Simulation summary

When Au4Mo in C2/m (+2% biaxial strain in the (010) plane, other dimensions held) is calculated with PBEsol+DMFT, the largest screened d-shell local moment in the paramagnetic phase is 1.852 μ_B and the largest equal-time local magnetic moment of any d shell is 2.555 μ_B. When alpha-CV2 (+1% uniaxial strain along [100]) is calculated with PET-OMAD-S (machine-learned potential), the total energy per atom referenced to zero strain is 0.930 meV atom⁻¹ and the uniaxial stress σ (positive in tension) is 2.789 GPa. We ran r2SCAN meta-GGA on Fe2La3Sn7 in Cmmm (remark: doubtful: it includes the strain energy of another functional's geometry) and found that its ΔEf is -0.46 eV per atom. When Hf2Se6Ta in C2/m is calculated with HSE06+D3(BJ) (remark: doubtful: it includes the strain energy of another functional's geometry), the ΔEf is -1.27 eV per atom. We ran r2SCAN+rVV10 on Al3Fe2Pt in P4/mmm (+2% uniaxial strain along [100]) and found that its magnetization M is 0.10 μB per atom. We ran GW (G0W0@HSE06) on CCl6Ga4O in R3m (at 1 GPa) and found that its calculated minimum vertical band gap is 4.973 eV. We ran HSE06 hybrid DFT on BiBr6CsZn in P-31c and found that its density is 4.046 g/cm³, its mean nearest-neighbor separation is 2.785 Å, its cell parameter a is 7.173 Å, its c-axis lattice parameter is 16.33 Å and its average Zn-site bond length (6 nearest neighbors) is 2.647 Å. When F3TlYb in Pm-3m is calculated with MS1, the ΔEf is -3.23 eV per atom.